{"compound": "clean Pt(111)", "system": "surface Pt atom (bonded to 9 Pt, and to O of the adsorbate; level with the adsorbate-free surface's top heavy atom) beside intact adsorbed iPrOH, adsorbed at an areal density of 0.94/nm²", "method": "r2SCAN ΔSCF on r2SCAN+rVV10 geometries", "Pt 4f7/2 binding energy (referenced to the Fermi level, calibrated to one measured line) [eV]": 70.99, "Pt 4f7/2 core-level shift with respect to the substrate line [eV]": -0.08, "Pt 4f7/2 XPS shift due to initial-state effects, measured from the substrate's own peak [eV]": -0.05, "final-state component of the Pt 4f7/2 CLS (referenced to the substrate line) [eV]": -0.03}